Calculated properties

[r²SCAN+rVV10] a-SiO2 surface at a coverage of 4.1 OH/nm², band of the Si-C stretch of CH3 bonded to Si (mixed with the skeletal bend at Si bonded to C, two N and O; one mode per cell) at the reacting site after the step O-H* + SiMe2(NMe2)2 → O-SiMe(NMe2)2* + CH4, supercell cross-section 1.5 nm² (remark: such values missed their lab check in r2SCAN+rVV10; one small patch, and a learned potential made the glass; the product may have lower forms): harmonic normal-mode frequency = 769 cm^-1, harmonic freq. (deuterated, H → D) = 715 cm^-1